Computed values

CuRhY [Cmcm, no. 63] / DFT (r2SCAN) / mean Bader charge (Y): 1.63 e / mean Bader charge (Rh): -1.33 e / mean Bader charge (Cu): -0.30 e
ZrTiInN [P-3m1] / DFT (r2SCAN) / absorption of a small sphere in water (400 to 700 nm): 15 μm²/μm³ / absorption of a small sphere in water (700 to 1350 nm): 4.3 μm²/μm³
ordered Ba<sub>0.2</sub>Sr<sub>0.8</sub>NbO<sub>3</sub> [P4/mmm, no. 123] / DFT (r2SCAN) / plasma frequency: 4.67 eV / rms Fermi velocity: 6.78 ×10⁵ m/s / resistivity times mean free path: 15.5 ×10⁻¹⁶ Ω m² / lowest plasma frequency: 4.49 eV / highest plasma frequency: 4.75 eV / resistivity times mean free path along best axis: 14.6 ×10⁻¹⁶ Ω m²
ZnPdY<sub>2</sub> [P4/mmm, no. 123] / DFT (r2SCAN) / interband ε2 (0.5 eV): 56 / interband ε2 (0.75 eV): 46 / interband ε2 (1 eV): 31 / interband ε2 (1.25 eV): 24 / interband ε2 (1.5 eV): 15 / interband ε2 (2 eV): 8.9